{"compound": "Fm-3m CaSe(100) on F-43m InP(100)", "method": "r2SCAN+rVV10 with HSE06 band edges", "barrier height for holes going from CaSe to InP [eV]": -0.899, "barrier height for electrons going from InP to CaSe [eV]": 0.566}
{"compound": "P-3m1 Nd2O3(0001) on P21/m PbTi3O7(001)", "method": "r2SCAN+rVV10 with HSE06 band edges", "remark": "4f levels left out", "barrier height for holes going from Nd2O3 to PbTi3O7 [eV]": 0.409, "barrier height for electrons going from PbTi3O7 to Nd2O3 [eV]": 2.40}
{"compound": "rhombohedral MgAl2Se4 (0001)/cubic GaAs (111)A interface, lattice match 2", "method": "r2SCAN+rVV10 with HSE06 band edges", "barrier height for holes going from MgAl2Se4 to GaAs [eV]": -1.51, "barrier height for electrons going from GaAs to MgAl2Se4 [eV]": -0.855}
{"compound": "SiC (110) [F-43m]/cubic BP (110) interface", "method": "r2SCAN+rVV10 with HSE06 band edges", "barrier height for holes going from SiC to BP [eV]": -1.66, "barrier height for electrons going from BP to SiC [eV]": -1.39}